Computed values

Q: What does strained cells' levels (r2SCAN, without spin-orbit coupling) give for SnGa4Sb2Se (I-42m)?
A: The conduction-band deformation potential is 6.5 eV.

Q: What does strained cells' levels (r2SCAN, without spin-orbit coupling) give for Th3Sb4 (I-43d) (temperature: 600, bands: hse06, carriers: electrons, doping: 19)?
A: The conduction-band deformation potential is 3.2 eV.

Task: estimate the strained cells' levels (r2SCAN, without spin-orbit coupling) result for MgGeSb2 (I-42d) (temperature: 900, bands: hse06, carriers: electrons, doping: 19).
Answer: conduction-band deformation potential 2.8 eV

Q: What does strained cells' levels (r2SCAN, without spin-orbit coupling) give for In4Bi2S9 (P2_1/m)?
A: The conduction-band deformation potential is 2.2 eV.